First-principles data

PBEsol gives Hf4Co2Cu (R-3m) (-1.2% uniaxial strain along [0001]) an average DOS within approximately ±0.2 eV of the Fermi level of 1.024 states/eV per atom, a total energy per atom referenced to zero strain of 0.881 meV atom⁻¹ and an axial stress under uniaxial loading (tensile positive) of -1.293 GPa.
HISS gives strontium arsenide (Sr₃As₂) (Fdd2) an electron band mass of 0.23 mₑ.
HLE17 gives In₂ZrCl₆ (R3̄) (using the In₂ZrBr₆ cell parameters) (remark: doubtful) an electron band mass of 3.70 mₑ.
rev-vdW-DF2 predicts that Mo₃WSe₈ (P6̄m2) has a cell volume per atom of 21 Å³ per atom.
MGGAC predicts that Pb₂GeI₆ (R3̄m) has an electron band mass of 0.49 mₑ.
PBEsol gives Zr₂Ni₄GaSb (P3̄m1) (uniaxially strained by +2% along [11̄00]) a cell volume per atom of 15 Å³ per atom.
PBEsol gives Mn3WO6 (R-3) (-1.5% uniaxial strain along [11-20], other dimensions held) (remark: not the ground state; doubtful: the gap is so narrow that the bands may be inverted) an electron band mass of 1.67 mₑ.
PBEsol predicts that PbFe2F6 (P-31m) has a net magnetic moment μ of 0.9 μB per atom.
r2SCAN predicts that HfTiGe (P6̄2m) (uniaxially strained by -1% along [112̄0]) has a cell volume per atom of 18 Å³ per atom.
Experiment gives TiS2 (CdI2 type, P-3m1) a band gap of 0.3 eV (single crystal). ωB97X gives cubic titanium disulfide a theoretical band gap Eg of 4.3 eV.
HSE06 predicts that RuPtPdCu (F4̄3m) has a theoretical band gap Eg of 0.0 eV.
PBEsol predicts that Mn₂Co₃Al (Cmmm) (uniaxially strained by +1% along [001]) has a maximum first-shell Al–neighbour separation r_max of 2.870 angstrom and a mean transverse normal strain of -0.357 %.
revTPSS predicts that In₂AlSb₃ (I4/mmm) has a theoretical band gap Eg of 0.0 eV.
HSE06 gives Si₇Ge₂Sn₅ (R3m) (biaxially strained by -0.8% in the (101̄0) plane) a theoretical smallest valence-to-conduction band gap at the same k-point of 0.331 eV.
SevenNet-l3i5 (machine-learned potential) gives PuIn₃ (Pm3̄m) (remark: not the ground state) a cell volume per atom of 25 Å³ per atom.
PBEsol predicts that Ir5Al (P4/mmm) (remark: doubtful: the cell is unstable against strain in DFT) has an elastic constant C11 of 234.1 GPa, an elastic constant C12 of 395.1 GPa, an elastic constant C13 of 234.9 GPa, an elastic constant C33 of 489.3 GPa and an elastic constant C44 of 119.6 GPa.
PBEsol predicts that USn3 (Pm-3m) (remark: not the ground state; doubtful) has a net magnetic moment μ of 0.3 μB per atom.
PBEsol predicts that Cr₂Nb₂C₃ (C2/m) has an average DOS within approximately ±0.2 eV of the Fermi level of 0.519 states/eV per atom.
LDA gives MgCoPt2B (P4/mmm) a formation energy per atom of -0.4 eV per atom.
LAK gives BaLaAgS₃ (Cmcm) (remark: doubtful: it includes the strain energy of another functional's geometry) a formation energy per atom of -2.0 eV per atom.
r2SCAN+rVV10 predicts that BSe (P63/mmc) has a ρ_calc of 5.594 g cm⁻³, an average nearest-neighbor distance of 2.374 angstrom, an a-axis length of 3.274 angstrom, a unit cell dimension c of 5.741 angstrom and a min. NN distance for B of 2.374 angstrom.
MACE-MPA-0 (machine-learned potential) gives TiIrCoAl (F4̄3m) a speed of sound (longitudinal, polycrystalline) of 5.547 km s⁻¹, a vt (polycrystal) of 2.641 km s⁻¹ and a ΘD (elastic) of 369.9 K.
LDA gives CsRbWO₄ (I4̄) (remark: doubtful) a reciprocal of the direction-averaged inverse hole effective mass of 4.499 mₑ.
PBEsol predicts that PbRuO₃ (P6₃/mmc) (using the BaRuO₃ cell parameters) has a net magnetic moment μ of 0.1 μB per atom.
mBEEF gives Ta3NbW2C3 (P3m1) (P3m1 order with 12% unlike pairs) an average DOS within approximately ±0.4 eV of the Fermi level of 0.338 states/eV per atom.
r2SCAN gives Sr₂Si₃ (Cmcm) (biaxially strained by +1.2% in the (001) plane) a maximum first-shell Si–neighbour separation r_max of 2.420 angstrom and an out-of-plane strain normal to (001) of -0.654 %.
r2SCAN predicts that Hf₃NbCN₃ (Amm2) has an average DOS within approximately ±0.2 eV of the Fermi level of 0.290 states/eV per atom, a VRH shear modulus G of 175.2 GPa, a polycrystalline Young's modulus (Hill) of 433.8 GPa, a vt (polycrystal) of 3.790 km s⁻¹ and a ΘD (elastic) of 552.4 K.
vdW-DF-C09 predicts that BaNiPb₃ (I4mm) has an average DOS within approximately ±0.2 eV of the Fermi level of 0.385 states/eV per atom.
MVS predicts that HfPdAgAl (P4₂/mmc) has an average DOS within approximately ±0.4 eV of the Fermi level of 0.369 states/eV per atom.
SevenNet-l3i5 (machine-learned potential) predicts that SrPdF₆ (R3̄) has an elastic constant C44 of 17.33 GPa, a polycrystalline Poisson's ratio ν (Hill average) of 0.308, a speed of sound (longitudinal, polycrystalline) of 2.924 km s⁻¹, a vt (polycrystal) of 1.540 km s⁻¹ and a ΘD (elastic) of 203.3 K.
EAM (force field) predicts that Pd₄AgAu₂ (C2) (C2 configuration) has a bulk elastic modulus of 171 GPa.
r2SCAN gives Cu₅Sn (Cmmm) (P = 4 GPa) an average DOS within approximately ±0.2 eV of the Fermi level of 0.270 states/eV per atom.